Rb4GeSiO6 (space group Cm)
functional: DFT (r2SCAN)
volume: 18.8 A^3/atom

ZrMn2Ge2 (space group I4/mmm)
functional: DFT (r2SCAN)
volume: 15.7 A^3/atom